Computed values

formula & space group & case & theory & remark & result \\
\hline
WMoS$_2$Se$_2$ & - & 2D sheet, +3.2% biaxial strain in its plane & HSE06 & doubtful & ionization energy 5.7 eV \\
RbScCoF6 & Imma & - & r2SCAN & - & largest spin moment on one atom 2.760 μB \\